First-principles data

Calculations on orthorhombic Hf₂ZrVN₄ (Pmmm) with TM (remark: doubtful: the run may have ended in a false, metastable or unconverged electronic or spin state) yield a density of states within about 0.2 eV of the Fermi level of 0.515 states/eV per atom and a largest spin moment on one atom of 0.000 μB.
Calculations on orthorhombic Ag₄Al₃ (Immm) (under biaxial strain of +2% in the (001) plane) with r2SCAN yield a density of states within about 0.2 eV of the Fermi level of 0.264 states/eV per atom, an energy relative to the unstrained cell of 6.260 meV/atom and a mean in-plane stress, positive in tension of 3.040 GPa.
With MS2, we obtain for NbMo (Cmm2) a density of states within about 0.2 eV of the Fermi level of 0.680 states/eV per atom.
Calculations on orthorhombic Ti₂ZnGe₃ (Amm2) with HSE06 yield a density of states within about 0.2 eV of the Fermi level of 0.377 states/eV per atom, a shear modulus (Hill average) of 79.27 GPa, a Young's modulus (Hill average) of 195.4 GPa, a Poisson's ratio (Hill average) of 0.233, a longitudinal speed of sound in a polycrystal of 5.814 km/s and a transverse speed of sound in a polycrystal of 3.432 km/s.
With LDA, we obtain for Ti4RuAlN2 (P-6m2) a density of states within about 0.2 eV of the Fermi level of 0.596 states/eV per atom.
With WC, we obtain for YZr2N3 (I4/mmm) (+1% biaxial strain in the (001) plane, other dimensions held) a density of states within about 0.2 eV of the Fermi level of 0.274 states/eV per atom, an energy relative to the unstrained cell of 4.465 meV/atom and a mean in-plane stress, positive in tension of 5.327 GPa.
Calculations on tetragonal Ca₄MgAg (P4/mmm) with AM05 yield a density of states within about 0.2 eV of the Fermi level of 0.979 states/eV per atom.
With BEEF-vdW, we obtain for tetragonal LaPtGaN (P4/nmm) a density of states within about 0.2 eV of the Fermi level of 0.334 states/eV per atom.
Calculations on LaBiRuAlO6 (R3) with r2SCAN yield a density of states within about 0.2 eV of the Fermi level of 0.410 states/eV per atom, a spin polarisation near the Fermi level of -99.91 % and a largest spin moment on one atom of 0.652 μB.
Calculations on trigonal In₂NAs (P3m1) (under biaxial strain of -3% in the (10-10) plane) with HSE06 yield a density of states within about 0.2 eV of the Fermi level of 0.085 states/eV per atom.
With LDA, we obtain for trigonal Pb₂GeSn (P3m1) a density of states within about 0.2 eV of the Fermi level of 0.135 states/eV per atom.
Calculations on tetragonal Hf₂GaBi₃ (P-4m2) (under biaxial strain of -4.5% in the (001) plane) with r2SCAN yield a density of states within about 0.2 eV of the Fermi level of 0.349 states/eV per atom, an energy relative to the unstrained cell of 60.84 meV/atom and a mean in-plane stress, positive in tension of -9.831 GPa.
Calculations on orthorhombic HfZr₃N₄ (Pmmm) with optPBE-vdW yield a density of states within about 0.2 eV of the Fermi level of 0.331 states/eV per atom.
With r2SCAN, we obtain for hexagonal ScCu₂Ga₃ (P6/mmm) a density of states within about 0.2 eV of the Fermi level of 0.277 states/eV per atom.
Calculations on orthorhombic Mo₂ZrN (Cmmm) (using the Hf₂ZrN cell parameters) with LDA yield a density of states within about 0.2 eV of the Fermi level of 1.044 states/eV per atom and a mean Fermi velocity of 2.745 10⁵ m/s.
With PBEsol+SOC, we obtain for tetragonal CoCu₅ (P4/mmm) a density of states within about 0.2 eV of the Fermi level of 0.613 states/eV per atom, a largest spin moment on one atom of 1.637 μB and a largest orbital moment on one atom, in size of 0.098 μB.